Simulation summary

DFT (PBEsol) gives the (100) face of Ti2VSi2Ge in #65 (10.6 Å thick film) a D(E) averaged from about 0.2 eV below to about 0.2 eV above E_F of 0.682 states/eV per atom.

hybrid DFT (HSE06) predicts that the (110) surface of Y5Pd4In in P4/mmm (4.9 Å film) (remark: doubtful) has a D(E) averaged from about 0.2 eV below to about 0.2 eV above E_F of 0.477 states/eV per atom.

hybrid DFT (HSE06) gives the (11-20) surface of Fe2Co2Ni in R3m (6.2 Å film) a D(E) averaged from about 0.2 eV below to about 0.2 eV above E_F of 0.229 states/eV per atom, a spin polarization P close to the Fermi level of -13.37 % and a maximum local spin moment of 3.322 μ_B.

hybrid DFT (HSE06) predicts that the (110) face of Nb5Te4 in #87 (7.3 Å thick film) has a D(E) averaged from about 0.2 eV below to about 0.2 eV above E_F of 0.392 states/eV per atom.

hybrid DFT (HSE06) gives Cu4As in #87 a D(E) averaged from about 0.2 eV below to about 0.2 eV above E_F of 0.231 states/eV per atom.

DFT (r2SCAN) predicts that the (001) face of BaAg4As2 in #136 (6.4 Å thick film) has a D(E) averaged from about 0.2 eV below to about 0.2 eV above E_F of 0.272 states/eV per atom.

r2SCAN+rVV10 predicts that Th2Ge in I4/mcm has a D(E) averaged from about 0.2 eV below to about 0.2 eV above E_F of 0.614 states/eV per atom.

DFT (r2SCAN) predicts that the (110) face of Ta5W4 in #139 (6.8 Å thick film) (remark: doubtful: the average over energy may be far from the value at the Fermi level itself, and can even change the other way) has a D(E) averaged from about 0.2 eV below to about 0.2 eV above E_F of 0.852 states/eV per atom.